First-principles data

Within r2SCAN+rVV10, Sr2Rh3PtBi4 in P-4m2 is found to have a Sr 4d partial density of states at the Fermi level per eV per Sr atom of 0.39, a Rh 4d partial density of states at the Fermi level per eV per Rh atom of 0.73, a Pt 5d partial density of states at the Fermi level per eV per Pt atom of 0.37, a Bi 6s partial density of states at the Fermi level per eV per Bi atom of 0.057 and a Bi 6p partial density of states at the Fermi level per eV per Bi atom of 0.44. Within DFT-r2SCAN, Sc6Si2TeSe3 in C2/m is found to have a formation energy of -1.43 eV/atom. La2AgSn2 in C2/m was studied in DFT-r2SCAN, where its atomic volume equals 28.7 Å³/atom. SrRhGa3 in P63/mmc was studied in DFT-r2SCAN, where its intraband plasma frequency equals 4.57 eV, its root mean square (RMS) electron velocity on the Fermi surface equals 5.30 ×10⁵ m/s, its electrical resistivity times electron MFP equals 13.3 ×10⁻¹⁶ Ω m², its minimum plasma frequency equals 3.79 eV, its ω_p,max equals 4.91 eV and its ρ_0λ along the best axis equals 11.7 ×10⁻¹⁶ Ω m². Within r2SCAN+rVV10, K3PtP2 in C2/c is found to have a C_abs/V of a small sphere in water (400–700 nm) of 8.4 μm²/μm³ and a C_abs/V of a small sphere in water (700–1350 nm) of 4.6 μm²/μm³. Within DFT-r2SCAN, Sr3Pt2Zn3 in Cmcm is found to have a λ_dip (reflectance) of 590 nm and a reflectivity at the dip of 48 %. BaSrZrNbO6 in F-43m was studied in DFT-r2SCAN, where its shortest Nb–O bond length equals 2.02 angstrom, its shortest Zr–O bond length equals 2.10 angstrom, its shortest Ba–O bond length equals 2.92 angstrom and its shortest Sr–O bond length equals 2.92 angstrom. BiCoSe in P213 was studied in DFT-r2SCAN, where its size of the Co NMR quadrupolar coupling C_Q equals 25.5 MHz, its highest ν_NQR(Co) equals 5.46 MHz, its V_zz(Se) equals 3.06 ×10²¹ V/m² and its η_Q(Se) equals 0.00. NdTbCu2O2Te2 in P4mm was studied in DFT-r2SCAN, where its density-of-states mass of conduction electrons equals 2.7 m0, its effective conduction band density of states (300 K) equals 1.1e+20 cm^-3, its energy separation between the two lowest conduction bands equals 0.07 eV, its effective mass of a hole (m*_h) equals 0.56 m0, its hole DOS mass m_dh equals 2.4 m0 and its VB effective density of states at 300 K equals 9.2e+19 cm^-3. Within DFT-r2SCAN, Bi2CmTiNbO9 in P21 is found to have a formation energy of -2.62 eV/atom. Within DFT-r2SCAN, La2MgRh3Sb4 in P-4m2 is found to have an atomic volume of 22.7 Å³/atom. Within DFT-HSE06, KBaCrO4 in Pnma is found to have a computed minimum direct energy gap of 2.13 eV. Within DFT-r2SCAN, Rb2GdF6 in P-62m is found to have a C_abs/V of a small sphere in water (400–700 nm) of 0.48 μm²/μm³ and a C_abs/V of a small sphere in water (700–1350 nm) of 6.8 μm²/μm³. AuSn5As4 in I4/mmm was studied in DFT-r2SCAN, where its Au 5d orbital occupancy per atom equals 9.6, its mean energy of the filled gold 5d states measured from the Fermi level equals -4.79 eV, its Sn 5s orbital occupancy per atom equals 1.6, its mean energy of the filled tin 5s states measured from the Fermi level equals -6.77 eV, its Sn 5p orbital occupancy per atom equals 2.2 and its As 4s orbital occupancy per atom equals 1.7. FrCuBr2 in P42/m was studied in r2SCAN+rVV10, where its atomic volume equals 44.9 Å³/atom. SmFe2Ge2 in I4/mmm was studied in DFT-r2SCAN, where its Fe site magnetic moment without 4f moments equals 2.79 μB and its Ge site magnetic moment without 4f moments equals -0.06 μB. La9In3C2 in P-3m1 was studied in DFT-r2SCAN, where its atomic volume equals 30.1 Å³/atom. PbPuBr6 in C2/m was studied in r2SCAN+rVV10, where its absolute difference between majority- and minority-spin VBM energies equals 0.36 eV and its opposite-spin conduction band edge above the CBM equals 1.18 eV. NaAg2AlF8 in C2/m was studied in r2SCAN shifted to the HSE06 gap, where its RI at 589 nm (vibration direction 31° from a) equals 1.51, its refractive index at 589 nm in a direction 7° from the b axis equals 1.72 and its n(589 nm) at 37° from c equals 1.78. Within DFT-HSE06, YGaTe2 in R-3m is found to have a computed bandgap energy of 0.19 eV. Rb3HoY2Se6 in C2/m was studied in DFT-HSE06 (remark: 4f levels left out), where its computed bandgap energy equals 2.75 eV. Ho2CuB4O10 in P21/c was studied in r2SCAN+U, where its V_zz(Cu) equals -17.5 ×10²¹ V/m², its η_Q(Cu) equals 0.47, its size of the Cu NMR quadrupolar coupling C_Q equals 93.1 MHz and its highest ν_NQR(Cu) equals 48.2 MHz. Within r2SCAN+rVV10, Ag2Au3S3 in C2 is found to have a C46 of 2.6 GPa. Within r2SCAN+rVV10, Bi3Te4O10Cl5 in C2/m is found to have a Bi 6s orbital occupancy per atom of 1.9, a mean energy of the filled bismuth 6s states measured from the valence band edge of -8.39 eV, a Bi 6p orbital occupancy per atom of 1.3, a mean energy of the filled bismuth 6p states measured from the valence band edge of -3.88 eV, a Te 5s orbital occupancy per atom of 1.4 and a mean energy of the filled tellurium 5s states measured from the valence band edge of -8.75 eV.